{"formula": "Mn substituting for Si at the coherent interface of C54 TiSi2(001) with O-terminated α-quartz SiO2(0001)", "case": "substituting for Si 1.6 Å from the interface plane, one solute atom per 0.59 nm², matched at 1:1 surface cells, rotated by 0.1°, SiO2 strained by -2.9% and -3.4%, with a the shortest axis and c the longest", "xc": "r2SCAN meta-GGA", "remark": "not checked against measurements; an idealized interface, with no sites tried inside the SiO2", "bulk-to-segregation-site energy difference for the solute, substitutional in bulk TiSi2 as reference (negative = exothermic segregation) [eV]": -0.91}
{"formula": "Co-for-Ti substitutional defect at the coincidence heterointerface between C54 TiSi2(001) and two stacked graphene sheets", "case": "solute coverage 1 atom/0.59 nm², coincidence of 1:4 surface cells, twist angle 0.1°, in-plane strain in graphene of -2.8% and -3.4%, axes ordered a < b < c", "xc": "rev-vdW-DF2", "remark": "not checked against measurements; an idealized interface, with no sites tried inside the graphene", "ΔE_seg for the lowest-energy segregation site, bulk TiSi2 substitutional reference (negative = attractive) [eV]": -1.08}
{"formula": "As_Si at the coincidence-site interface between C54 TiSi2(001) and wz-AlN(000-1) terminated by N", "case": "one solute atom in 0.79 nm², cells matched 4:9 at the surfaces, in-plane twist 0.1°, AlN strains 2.5% and 1.9%, abc setting ordered shortest to longest", "xc": "RPBE", "remark": "not checked against measurements; an idealized interface, with no sites tried inside the AlN", "ΔE_seg for the lowest-energy segregation site, bulk TiSi2 substitutional reference (negative = attractive) [eV]": -0.26}